{"formula": "PdRu", "sg": "P-3m1", "xc": "DFT-LDA", "density of states N(E) averaged over approximately EF ± 0.2 eV [states/eV per atom]": 1.131, "mean magnitude of the group velocity on the Fermi surface [10⁵ m/s]": 3.806}
{"formula": "Li2HgSiS3Se", "sg": "Cm", "xc": "GGA-PBEsol", "minimum optical phonon frequency ω_min at the Γ point (imaginary modes negative) [cm^-1]": 46.84, "direction-averaged optical dielectric constant": 6.019, "mean long-wavelength refractive index": 2.453}
{"formula": "In5As3SO2", "sg": "Pmm2", "xc": "r²SCAN", "average volume per atom [Å³ per atom]": 26.3}
{"formula": "Cl6NaRbTe", "sg": "P312", "case": "-3.6% [1-100] uniaxial strain", "xc": "HSE", "computed minimum direct band gap [eV]": 3.983}
{"formula": "Ba2CuZn", "sg": "R3m", "case": "P = 4.5 GPa", "xc": "MS-PBEl", "density of states N(E) averaged over approximately EF ± 0.2 eV [states/eV per atom]": 0.785, "mean magnitude of the group velocity on the Fermi surface [10⁵ m/s]": 3.749}
{"formula": "Ca2Au2AsP", "sg": "P3m1", "xc": "GGA-PBEsol", "minimum optical phonon frequency ω_min at the Γ point (imaginary modes negative) [cm^-1]": 25.42}
{"formula": "Ir2SnPb3", "sg": "Pn-3m", "xc": "GAM", "computed band gap [eV]": 0.00}
{"formula": "CoNNi2Pt", "sg": "P4/mmm", "xc": "M06-SX", "remark": "not the ground state; doubtful", "largest single-site spin moment (m_max) [μ_B]": 2.362}
{"formula": "Ca2IrLa2", "sg": "P4/mmm", "xc": "HSE", "average volume per atom [Å³ per atom]": 37.2}
{"formula": "half-Heusler GeIrTa", "xc": "HSE", "computed minimum direct band gap [eV]": 2.476}
{"formula": "Ag4MgSn", "sg": "F-43m", "xc": "HSE", "remark": "without LO-TO splitting", "highest optical phonon frequency at Γ [cm^-1]": 243}
{"formula": "Y6MoO12", "sg": "R-3", "case": "-3% uniaxial strain along [11-20]", "xc": "r²SCAN", "c [Å]": 9.388, "theoretical density [g/cm3]": 5.386, "mean nearest-neighbour distance [Å]": 2.084, "minimum first-shell coordination distance d_min of O [Å]": 1.911, "longest O–X distance (X = first-shell neighbor) [Å]": 2.299, "⟨ε⊥⟩ [%]": 0.992}
{"formula": "HfO6ScTa", "sg": "P4_2nm", "xc": "GGA-PBEsol", "Debye temperature derived from elastic moduli [K]": 522.8}
{"formula": "InAl3B2P6", "sg": "P3m1", "xc": "PET-OMat-S (machine-learned potential)", "average volume per atom [Å³ per atom]": 18.5}
{"formula": "SnSi3", "sg": "Cm", "xc": "HSE", "average volume per atom [Å³ per atom]": 23.3}
{"formula": "Ge3HfPt2", "sg": "Pm", "xc": "PET-OMat-S (machine-learned potential)", "remark": "doubtful: it relaxed to a cell whose proportions differ from the given one's by over 8%", "shear modulus (VRH average) [GPa]": 19.29, "Young's modulus (Voigt–Reuss–Hill average) [GPa]": 54.41, "νH": 0.410, "longitudinal sound velocity vl (polycrystalline) [km s⁻¹]": 3.369, "shear sound speed (polycrystalline) [km s⁻¹]": 1.316, "Debye temperature derived from elastic moduli [K]": 164.9}
{"formula": "As2Ga4InSb3", "sg": "R3m", "xc": "GGA-PBEsol", "average volume per atom [Å³ per atom]": 27.3}
{"formula": "Ca2La4CoNi3", "sg": "Cm", "case": "+2% biaxial strain in the (001) plane", "xc": "GGA-PBEsol", "minimum optical phonon frequency ω_min at the Γ point (imaginary modes negative) [cm^-1]": 50.96}
{"formula": "In2Na4PSb", "sg": "Amm2", "case": "at the lattice parameters of Na4Ag2PSb", "xc": "GGA-PBEsol", "density of states N(E) averaged over approximately EF ± 0.2 eV [states/eV per atom]": 0.501}
{"formula": "CGe2Pb2Zr", "sg": "I-4m2", "xc": "GGA-PBEsol", "minimum optical phonon frequency ω_min at the Γ point (imaginary modes negative) [cm^-1]": -58.60}
{"formula": "BeHg4S4Te", "sg": "R3m", "xc": "PBEsol+U", "computed band gap [eV]": 0.00}
{"formula": "CN3Nb2V2", "sg": "P4mm", "xc": "r2SCAN+rVV10", "average volume per atom [Å³ per atom]": 9.9}
{"formula": "SrMgCu2Ga2", "sg": "P-3m1", "case": "on the lattice of SrMgAu2Ga2", "xc": "r²SCAN", "ρph(300 K) in the ab plane [μΩ-cm]": 11.97, "c-axis ρe-ph at 300 K [μΩ-cm]": 149.9, "EPC constant λ": 0.417, "electron mean free path at 300 K [nm]": 9.212}
{"formula": "CdPt2", "sg": "P-3m1", "case": "at the lattice parameters of Pt2Ag", "xc": "r²SCAN", "ρ0λ within the basal plane [10⁻¹⁶ Ω m²]": 6.671, "c-axis resistivity–mean free path product [10⁻¹⁶ Ω m²]": 18.34}
{"formula": "SSe3Sn2", "sg": "C2", "xc": "DFT-LDA", "remark": "doubtful: it relaxed to a cell whose proportions differ from the given one's by over 8%", "directionally averaged hole effective mass (harmonic mean) [m0]": 0.313}
{"formula": "N2PSTi4", "sg": "P-6m2", "xc": "HSE", "density of states N(E) averaged over approximately EF ± 0.2 eV [states/eV per atom]": 0.293}
{"formula": "Ca3PbS4", "sg": "P4/mmm", "case": "at 8 GPa", "xc": "HSE", "computed band gap [eV]": 1.43}
{"formula": "CoNiZnZr", "sg": "F-43m", "case": "+1% [111] uniaxial strain", "xc": "PET-OMat-S (machine-learned potential)", "average volume per atom [Å³ per atom]": 14.1}
{"formula": "AgLa2Mg", "sg": "Amm2", "xc": "r²SCAN", "minimum optical phonon frequency ω_min at the Γ point (imaginary modes negative) [cm^-1]": 67.13}
{"formula": "Co2B", "sg": "I4/mcm", "xc": "r2SCAN+rVV10", "formation energy per atom [eV/atom]": -0.21}
{"formula": "Al4As3Sb", "sg": "Pmm2", "case": "(001)-plane biaxial strain: -0.5%", "xc": "PET-OMAD-S (machine-learned potential)", "strain-induced change in total energy [meV per atom]": 0.340, "mean in-plane stress (negative in compression) [GPa]": -0.451}
{"formula": "S6Sn2Zr", "sg": "C2/m", "xc": "rVV10", "directionally averaged hole effective mass (harmonic mean) [m0]": 0.444}